PBEsol gives polar orthorhombic (Pca21) HfO2 ((111) film at +2% biaxial strain, uniform polarization reversal with the polar and spacer layers swapping roles) (remark: the same calculation in r2SCAN+rVV10 missed its lab check; real films switch at far lower fields) an intrinsic coercive field from the maximum slope of the switching path, forward of 14.1 MV/cm and an intrinsic switching field from the maximum slope of the energy path, backward of 14.2 MV/cm. r2SCAN+rVV10 gives Sc-doped wurtzite GaN with Sc on 16.7% of cation sites ((0001) film at +1% biaxial strain, one quasi-random Ga40Sc8N48 cell, uniform polarization reversal through the layered hexagonal structure) (remark: this method missed its lab check; real films switch at far lower fields) an intrinsic coercive field from the maximum slope of the switching path, forward of 31.5 MV/cm and an intrinsic switching field from the maximum slope of the energy path, backward of 31.7 MV/cm. r2SCAN+rVV10 predicts that polar orthorhombic (Pca21) HfO2 with Si on 6.25% of the cation sites ((111) film at +1% biaxial strain, one quasi-random Hf30Si2O64 cell, uniform polarization reversal through the tetragonal structure) (remark: this method missed its lab check; the path passes a structure below both polar states; the tetragonal structure is distorted; real films switch at far lower fields) has an intrinsic coercive field from the maximum slope of the switching path, forward of 35.2 MV/cm and an intrinsic switching field from the maximum slope of the energy path, backward of 14.3 MV/cm. r2SCAN+rVV10 gives ZrO2:(Lu,Ta) in the polar Pca2₁ phase, on 12.5% and 12.5% of cation sites respectively (stress-free, one quasi-random Zr24Lu4Ta4O64 cell, uniform polarization reversal with oxygen crossing the cation planes, through Pbcm) (remark: this method missed its lab check; real films switch at far lower fields) an intrinsic coercive field from the maximum slope of the switching path, forward of 14.7 MV/cm and an intrinsic switching field from the maximum slope of the energy path, backward of 15.2 MV/cm. r2SCAN predicts that ZrO2 (Pca2₁) ((111) film at +1% biaxial strain, uniform polarization reversal through the tetragonal structure) (remark: the same calculation in r2SCAN+rVV10 missed its lab check; real films switch at far lower fields) has an intrinsic coercive field from the maximum slope of the switching path, forward of 10.0 MV/cm and an intrinsic switching field from the maximum slope of the energy path, backward of 10.2 MV/cm. PBEsol predicts that Mg and Hf co-doped wurtzite GaN (25% and 25% of cation sites, respectively) (stress-free, one quasi-random Ga24Mg12Hf12N48 cell, uniform polarization reversal through the layered hexagonal structure) (remark: the same calculation in r2SCAN+rVV10 missed its lab check; real films switch at far lower fields) has an intrinsic coercive field from the maximum slope of the switching path, forward of 9.9 MV/cm and an intrinsic switching field from the maximum slope of the energy path, backward of 11.0 MV/cm. r2SCAN+rVV10 gives HfO2 in the polar orthorhombic Pca2_1 structure with Sc replacing 6.25% of the cations and O vacancies on 1.56% (compensating) and 1.56% (uncompensated) of the O sites (stress-free, one quasi-random Hf30Sc2O62 cell, uniform polarization reversal with the polar and spacer layers swapping roles) (remark: this method missed its lab check; another path to the same state is lower; real films switch at far lower fields) an intrinsic coercive field from the maximum slope of the switching path, forward of 17.8 MV/cm and an intrinsic switching field from the maximum slope of the energy path, backward of 14.4 MV/cm. r2SCAN+rVV10 predicts that germanium-doped ZrO2 in the polar Pca2_1 phase, Ge on 6.25% of cation sites ((001) film at -2% biaxial strain, one quasi-random Zr30Ge2O64 cell, uniform polarization reversal through the tetragonal structure) (remark: this method missed its lab check; real films switch at far lower fields) has an intrinsic coercive field from the maximum slope of the switching path, forward of 12.2 MV/cm and an intrinsic switching field from the maximum slope of the energy path, backward of 9.8 MV/cm. LDA gives polar orthorhombic (Pca2_1) HfO2, W on 6.25% of cation sites, compensating cation vacancies on 3.12% of cation sites (stress-free, one quasi-random Hf29W2O64 cell, uniform polarization reversal through the tetragonal structure) (remark: the same calculation in r2SCAN+rVV10 missed its lab check; the tetragonal structure is distorted; real films switch at far lower fields) an intrinsic coercive field from the maximum slope of the switching path, forward of 19.6 MV/cm and an intrinsic switching field from the maximum slope of the energy path, backward of 15.2 MV/cm. LDA gives titanium-doped HfO2 in the polar Pca2_1 phase, Ti on 6.25% of cation sites ((111) film at 0% biaxial strain, one quasi-random Hf30Ti2O64 cell, uniform polarization reversal with oxygen crossing the cation planes, through Pbcm) (remark: the same calculation in r2SCAN+rVV10 missed its lab check; real films switch at far lower fields) an intrinsic coercive field from the maximum slope of the switching path, forward of 18.2 MV/cm and an intrinsic switching field from the maximum slope of the energy path, backward of 18.8 MV/cm. r2SCAN gives vacancy-compensated La-doped Pca2₁ ZrO2, La on 6.25% of cation sites and vacancies on 1.56% of O sites (stress-free, one quasi-random Zr30La2O63 cell, uniform polarization reversal with the polar and spacer layers swapping roles) (remark: the same calculation in r2SCAN+rVV10 missed its lab check; real films switch at far lower fields) an intrinsic coercive field from the maximum slope of the switching path, forward of 7.7 MV/cm and an intrinsic switching field from the maximum slope of the energy path, backward of 2.8 MV/cm. LDA gives wurtzite AlN with La on 8.33% of the cation sites ((0001) film at +3% biaxial strain, one quasi-random Al44La4N48 cell, uniform polarization reversal through the layered hexagonal structure) (remark: the same calculation in r2SCAN+rVV10 missed its lab check; real films switch at far lower fields) an intrinsic coercive field from the maximum slope of the switching path, forward of 22.4 MV/cm and an intrinsic switching field from the maximum slope of the energy path, backward of 21.7 MV/cm.